Simulation summary

We ran LDA on PbGeSSe in Pmc21 (-0.5% biaxial strain in the (010) plane) (remark: doubtful) and found that its electron effective mass is 0.21 electron masses.
When Cu2GaAlO4 in P-3m1 is calculated with LDA, the electron effective mass is 0.55 electron masses.
We ran PBE+D4 on GaAl2PAs2 in Imm2 (on the lattice of InAl2PAs2) and found that its electron effective mass is 0.08 electron masses.
We ran r²SCAN on KSbS2 in C2/c (+1.12% shear strain between [001] and [010]) and found that its electron effective mass is 0.49 electron masses.
We ran LDA on AgCu3O2 in Cmce (+2% biaxial strain in the (001) plane) and found that its electron effective mass is 0.89 electron masses.
We ran GGA-PBE on InLi3O2 in R-3m and found that its electron effective mass is 0.64 electron masses.
When Al6PAs5 in P3m1 is calculated with r²SCAN, the electron effective mass is 0.32 electron masses.
We ran GGA-PBE on Y2GeSnO7 in Cm (-2.25% biaxial strain in the (010) plane, other dimensions held) and found that its electron effective mass is 0.46 electron masses.